First-principles data

Task: estimate the MACE-MPA-0 (machine-learned potential) result for Ti2Ru3Bi2 (R3m).
Answer: Hill shear modulus 54.36 GPa, Hill-averaged Young's modulus 147.8 GPa, single-crystal elastic constant C11 269.4 GPa, single-crystal elastic constant C12 138.0 GPa, single-crystal elastic constant C13 133.2 GPa and single-crystal elastic constant C33 231.1 GPa